Calculated properties

Task: estimate the vdW-DF-C09 result for SnSe (P21/m).
Answer: conduction-band effective mass 0.21 m0

Q: What does PBEsol+DMFT give for Ti4Co2CuIn4 (P2/m)?
A: The largest local d moment surviving at long times in the paramagnet is 0.203 μ_B, the largest instantaneous d-shell moment m_inst is 1.653 μ_B and the quasiparticle mass renormalization is 1.230.

Q: What does PBEsol give for ordered Cd0.5Zn0.5Se (P3m1) (ε_biax = -3.6% in the (0001) plane)?
A: The mean atomic volume is 24 A^3/atom.

Q: What does PET-OMAD-S (machine-learned potential) give for Sr2HgSn (Pm-3m)?
A: The Voigt–Reuss–Hill shear modulus is 19.83 GPa, the E_VRH is 49.25 GPa, the highest zone-center phonon frequency of the computed cell is 129.3 1/cm, the total-energy difference E − E(ordered Fm-3m) is 48.36 meV/atom, the Poisson's ratio ν_H in the Hill approximation is 0.242 and the longitudinal wave velocity of the polycrystalline aggregate is 2.966 km s⁻¹.

Q: What does r2SCAN give for Pt4Zn3Al (I4/mmm)?
A: The N(E) within ~0.2 eV of E_F is 0.202 states/eV per atom, the Voigt–Reuss–Hill shear modulus is 79.75 GPa, the E_VRH is 211.2 GPa, the single-crystal elastic constant C11 is 292.7 GPa, the single-crystal elastic constant C12 is 163.8 GPa and the single-crystal elastic constant C13 is 156.1 GPa.

Q: What does r2SCAN+D4+SOC give for SiCl2F3I (Cmce) (under an applied pressure of 2 GPa)?
A: The mean atomic volume is 20 A^3/atom.

Task: estimate the HSE06 result for Sr2ZrAu3Sb4 (P-4m2).
Answer: formation energy per atom -0.6 eV atom⁻¹

Task: estimate the PET-MAD-S 1.6 (machine-learned potential) result for Sb3N5 (C2/c).
Answer: Voigt–Reuss–Hill shear modulus 35.41 GPa, E_VRH 90.19 GPa, Poisson's ratio ν_H in the Hill approximation 0.274, longitudinal wave velocity of the polycrystalline aggregate 4.687 km s⁻¹, transverse wave speed c_T in a polycrystalline solid 2.617 km s⁻¹ and elastic-constant Debye temperature T_D 334.2 K

Task: estimate the PBEsol result for Lu6TeO12 (R-3).
Answer: formation energy per atom -3.2 eV atom⁻¹

Task: estimate the WC result for MoO2 (Pa-3) (on the lattice of RuO2).
Answer: calculated E_gap 0.0 eV

Task: estimate the optB88-vdW+SOC result for CoNi2Sn (P4/mmm).
Answer: magnetic moment per atom 0.3 μB per atom

Q: What does MACE-MPA-0 (machine-learned potential) give for L12 TiAl3 (Pm-3m) (+1.5% biaxial strain in the (001) plane)?
A: The energy difference ΔE with respect to the unstrained lattice is 3.767 meV/atom and the mean in-plane stress (negative in compression) is 2.514 GPa.